{"compound": "Al3AsSb2", "space_group": "I-4m2, tetragonal", "system": "-3.6% biaxial strain in (001), no Poisson relaxation", "method": "r2SCAN", "mean distance to the nearest neighbour [Å]": 2.521, "shortest distance from Sb to its first shell of neighbours [Å]": 2.589, "longest distance from Sb to its first shell of neighbours [Å]": 2.591}
{"compound": "AuCuInGaSe4", "space_group": "I-4", "method": "r2SCAN", "shear modulus (Hill average) [GPa]": 15.79, "Young's modulus (Hill average) [GPa]": 43.75, "elastic constant C11 [GPa]": 81.60, "elastic constant C12 [GPa]": 56.71, "elastic constant C13 [GPa]": 54.50, "elastic constant C33 [GPa]": 79.88}
{"compound": "Ga2B2As3Sb", "space_group": "R3m, rhombohedral", "system": "lattice fixed to that of Ga2B2P3Sb", "method": "r2SCAN", "theoretical smallest direct gap [eV]": 0.466}
{"compound": "MnYSi", "space_group": "P4/nmm, tetragonal", "method": "rVV10", "magnetic moment [μB/atom]": 0.59}
{"compound": "In2AlMg", "space_group": "I-4m2, tetragonal", "system": "(001) plane strained biaxially by -3%", "method": "r2SCAN", "volume [Å³/atom]": 21.7}
{"compound": "Mg6ZnCd3", "space_group": "Cm", "method": "r2SCAN", "remark": "doubtful: the cell and its end members may not have kept one structure", "energy of mixing from Mg3Zn2 and Mg3Cd2 in the Immm structure [meV/atom]": 7.593}
{"compound": "Cs3Ag3P2", "space_group": "R-3m", "method": "r2SCAN", "remark": "without LO-TO splitting", "highest zone-center phonon [cm-1]": 299}
{"compound": "CrFeCoSi", "space_group": "F-43m", "method": "PET-OMat-S (machine-learned potential)", "lowest optical phonon at the zone centre (negative if imaginary) [cm⁻¹]": 249.1}
{"compound": "high-temperature tetragonal niobium oxide phosphate", "system": "+1.6% biaxial strain in (100), no Poisson relaxation", "method": "PBEsol", "theoretical band gap [eV]": 3.24}
{"compound": "stannous oxide", "space_group": "Pmn21, orthorhombic", "method": "HSE06", "theoretical band gap [eV]": 2.08, "measured": "SnO (P4/nmm): band gap = 0.7 eV"}
{"compound": "MoHfZr", "space_group": "I4mm, tetragonal", "method": "MACE-MPA-0 (machine-learned potential)", "volume [Å³/atom]": 20.3}
{"compound": "CO2", "space_group": "Pa-3", "method": "MACE-MPA-0+D3(BJ) (machine-learned potential)", "formation energy [eV/atom]": -1.52}
{"compound": "Mo3Ta", "space_group": "Immm, orthorhombic", "method": "MACE-MPA-0 (machine-learned potential)", "lowest optical phonon at the zone centre (negative if imaginary) [cm⁻¹]": 154.9}
{"compound": "RuVHf2", "space_group": "P4/mmm, tetragonal", "method": "rSCAN", "remark": "not the ground state", "density of states within about 0.2 eV of the Fermi level [states/eV per atom]": 0.539, "mean Fermi velocity [10⁵ m/s]": 3.171, "spin polarisation near the Fermi level [%]": -59.93, "largest spin moment on one atom [μB]": 2.032}
{"compound": "Ge5SSe2Te2", "space_group": "R3m", "system": "+2% biaxial strain in the (0001) plane, other dimensions held", "method": "PBEsol", "energy relative to the unstrained cell [meV/atom]": 7.710, "mean in-plane stress, positive in tension [GPa]": 2.559}
{"compound": "xenon dibromide", "space_group": "I4/mmm, tetragonal", "method": "rVV10", "remark": "doubtful", "electron effective mass [m_e]": 0.50}
{"compound": "Y2Zr4Pt5Rh", "space_group": "I4/mmm", "method": "PET-MAD-S 1.6 (machine-learned potential)", "bulk modulus [GPa]": 121}
{"compound": "zirconium diselenide", "space_group": "R-3m, rhombohedral", "method": "r2SCAN+D3(BJ)", "volume [Å³/atom]": 25.8}
{"compound": "Ag3Rb2KSb2", "space_group": "R-3m, rhombohedral", "method": "rev-vdW-DF2", "volume [Å³/atom]": 33.3}
{"compound": "NaHS", "space_group": "I4/m", "system": "+2.4% biaxial strain in the (001) plane", "method": "PBE0", "theoretical band gap [eV]": 4.59}
{"compound": "SnNb5", "space_group": "Cmmm, orthorhombic", "method": "HSE06", "volume [Å³/atom]": 18.3}
{"compound": "TiCdBaSe4", "space_group": "P4/nbm, tetragonal", "method": "r2SCAN", "volume [Å³/atom]": 32.1}
{"compound": "Ni4PtNb", "space_group": "F-43m, cubic", "method": "PET-OMat-S (machine-learned potential)", "remark": "without LO-TO splitting", "highest zone-center phonon [cm-1]": 408}
{"compound": "quaternary Heusler CrFeCoGa", "space_group": "F-43m", "method": "PBEsol", "remark": "without LO-TO splitting", "highest zone-center phonon [cm-1]": 265}